Computed values

According to r2SCAN, with independent particles, Mn2FeSn3 in Cmmm, #65 has an optical constant k of the film at 248 nm of 2.52 and an index of refraction of the film at 248 nm of 1.83.

At the r2SCAN+D4, with independent particles level, 1T-HfTe2 in P-3m1, #164 shows an optical constant k of the film at 248 nm of 1.78 and an index of refraction of the film at 248 nm of 2.54.

At the r2SCAN, with independent particles level, Sc6ZnTe2 in P-62m shows an optical constant k of the film at 248 nm of 1.98 and an index of refraction of the film at 248 nm of 2.31.

According to r2SCAN with the gap of HSE06, with independent particles, monoclinic CaC2-III has an optical constant k of the film at 248 nm of 0.30 and an index of refraction of the film at 248 nm of 2.46.

According to r2SCAN, with independent particles, Li2BaPb3 in P6/mmm, #191 has an optical constant k of the film at 248 nm of 2.29 and an index of refraction of the film at 248 nm of 1.23.

At the r2SCAN+rVV10, with independent particles level, Sb2AsTe in P-3m1, #164 shows an optical constant k of the film at 248 nm of 2.12 and an index of refraction of the film at 248 nm of 1.05.

At the r2SCAN, with independent particles level, bcc Fe in Im-3m, #229 shows an optical constant k of the film at 248 nm of 2.60 and an index of refraction of the film at 248 nm of 1.11.

At the r2SCAN+rVV10, with independent particles level, Bi3Te2 in R-3m, #166 shows an optical constant k of the film at 248 nm of 1.83 and an index of refraction of the film at 248 nm of 0.76.

At the r2SCAN+D4, with independent particles level, PtTe2 in P-3m1 shows an optical constant k of the film at 248 nm of 1.93 and an index of refraction of the film at 248 nm of 1.68.

At the r2SCAN, with independent particles level, GdRhIn2 in Cmcm, #63 shows an optical constant k of the film at 248 nm of 2.21 and an index of refraction of the film at 248 nm of 1.78.

According to r2SCAN+U with the gap of HSE06, with independent particles, Fe2O(SO4)2 in C2/m, #12 has an optical constant k of the film at 248 nm of 0.70 and an index of refraction of the film at 248 nm of 1.92.

At the r2SCAN, with independent particles level, ScMnGe in P-62m, #189 shows an optical constant k of the film at 248 nm of 2.00 and an index of refraction of the film at 248 nm of 2.21.